Computed values

## Zr3Au4Al2 [C2/m]
DFT-r2SCAN results
elastic constant (C46): -15.6 GPa

## Sc3Zn11 [Immm]
DFT-r2SCAN results
elastic constant (C44): 51.5 GPa
elastic constant (C55): 47.0 GPa
elastic constant (C66): 63.6 GPa

## K3CuH4 [Pmmn]
DFT-r2SCAN results
remark: elastically unstable
elastic constant (C44): 13.1 GPa
elastic constant (C55): -16.6 GPa
elastic constant (C66): 18.1 GPa

## Sc8Ga2Sn [C2/m]
DFT-r2SCAN results
elastic constant (C46): 8.2 GPa

## NdIr2Si2 [I4/mmm]
DFT-r2SCAN results
elastic constant (C11): 323 GPa
elastic constant (C12): 143 GPa
elastic constant (C13): 94.9 GPa
elastic constant (C33): 250 GPa
elastic constant (C44): 118 GPa
elastic constant (C66): 152 GPa

## MgZnTi2O6 [R3]
DFT-r2SCAN results
elastic constant (C11): 345 GPa
elastic constant (C12): 160 GPa
elastic constant (C13): 102 GPa
elastic constant (C33): 277 GPa
elastic constant (C44): 64.4 GPa
elastic constant (C14): 18.0 GPa

## BaLa2RuO7 [P21/c]
DFT-r2SCAN results
elastic constant (C44): 47.4 GPa
elastic constant (C55): 59.4 GPa
elastic constant (C66): 56.9 GPa
elastic constant (C15): -10.0 GPa
elastic constant (C25): -8.3 GPa
elastic constant (C35): -15.6 GPa

## MnGeO2 [P21]
r2SCAN+U+rVV10 results
remark: elastically unstable
elastic constant (C46): 0.1 GPa

## Ni2PtSe4 [P-1]
DFT-r2SCAN results
elastic constant (C11): 155 GPa
elastic constant (C12): 69.2 GPa
elastic constant (C13): 72.0 GPa
elastic constant (C22): 147 GPa
elastic constant (C23): 61.7 GPa
elastic constant (C33): 111 GPa

## Mn5Al8 [I-43m]
DFT-r2SCAN results
elastic constant (C11): 207 GPa
elastic constant (C12): 53.7 GPa
elastic constant (C44): 68.8 GPa

## Y2FeC2 [C2/m]
DFT-r2SCAN results
elastic constant (C46): -3.1 GPa

## FePd8Cu2 [C2/m]
DFT-r2SCAN results
elastic constant (C44): 85.3 GPa
elastic constant (C55): 37.3 GPa
elastic constant (C66): 86.7 GPa
elastic constant (C15): -24.3 GPa
elastic constant (C25): 5.1 GPa
elastic constant (C35): 18.3 GPa

## Sr2Zn2Sb2O [P63/mmc]
DFT-r2SCAN results
elastic constant (C11): 107 GPa
elastic constant (C12): 44.3 GPa
elastic constant (C13): 28.2 GPa
elastic constant (C33): 84.6 GPa
elastic constant (C44): 38.1 GPa

## TiNi2B4 [Immm]
DFT-r2SCAN results
elastic constant (C44): 158 GPa
elastic constant (C55): 159 GPa
elastic constant (C66): 148 GPa

## Co3Ge [Cmcm]
DFT-r2SCAN results
elastic constant (C44): 60.8 GPa
elastic constant (C55): 142 GPa
elastic constant (C66): 116 GPa

## ZnGaAlS4 [I-4]
DFT-r2SCAN results
elastic constant (C16): 1.2 GPa